DFT results

ordered Hf1.5Zr0.5N [No. 71]
functional: r²SCAN
remark: doubtful: it includes the strain energy of another functional's geometry
energy relative to the Amm2 ordering: 0.230 meV atom⁻¹

WMoS3O [No. 74]
functional: TPSS
remark: doubtful: it includes the strain energy of another functional's geometry
energy relative to the Amm2 ordering: 62.20 meV atom⁻¹

ordered In0.5Ga0.5P0.75Sb0.25 [No. 38], Pm configuration
functional: r²SCAN
remark: doubtful: it includes the strain energy of another functional's geometry
energy relative to the Amm2 ordering: 4.020 meV atom⁻¹

KLaTi2O6 [No. 123]
functional: LDA
energy relative to the Amm2 ordering: 20.33 meV atom⁻¹

PbSi3C4 [No. 38], Imm2 configuration
functional: PET-OMAD-S (machine-learned potential)
energy relative to the Amm2 ordering: 0.654 meV atom⁻¹

Ta3CN2 [No. 46]
functional: MS2
remark: doubtful: it includes the strain energy of another functional's geometry
energy relative to the Amm2 ordering: -5.937 meV atom⁻¹

ordered Sr0.5Ba0.5ZrO3 [No. 225]
functional: PBE
energy relative to the Amm2 ordering: 3.081 meV atom⁻¹

ScNb2VB4 [P1], P1 order with 59% unlike pairs
functional: vdW-DF-cx
remark: doubtful: it includes the strain energy of another functional's geometry
energy relative to the Amm2 ordering: -15.87 meV atom⁻¹

BAl3As4 [No. 215]
functional: GFN1-xTB (tight binding)
energy relative to the Amm2 ordering: -29.78 meV atom⁻¹

MgCdZn2O4 [C2], C2 order
functional: PBE+D3(BJ)
remark: doubtful: it includes the strain energy of another functional's geometry
energy relative to the Amm2 ordering: -12.45 meV atom⁻¹

Hf3SnO8 [C2/c]
functional: PBEsol
remark: doubtful: it includes the strain energy of another functional's geometry
energy relative to the Amm2 ordering: -4.013 meV atom⁻¹

ordered Ba0.5Sr0.5TiO3 [No. 123]
functional: r2SCANh
remark: doubtful: it includes the strain energy of another functional's geometry
energy relative to the Amm2 ordering: 8.693 meV atom⁻¹

Nb2CN [Cmmm], P4/mmm order
functional: WC
remark: doubtful: it includes the strain energy of another functional's geometry
energy relative to the Amm2 ordering: 4.084 meV atom⁻¹

ordered In0.75Ga0.25P [No. 215]
functional: PBEsol
energy relative to the Amm2 ordering: -7.136 meV atom⁻¹

HfZrS3O [No. 74], Imm2 site ordering, fraction of unlike pairs = 36%
functional: PBE
energy relative to the Amm2 ordering: 26.79 meV atom⁻¹

TaNb2N3 [No. 63], Cmcm site ordering, fraction of unlike pairs = 33%
functional: LDA
remark: doubtful: it includes the strain energy of another functional's geometry
energy relative to the Amm2 ordering: -0.456 meV atom⁻¹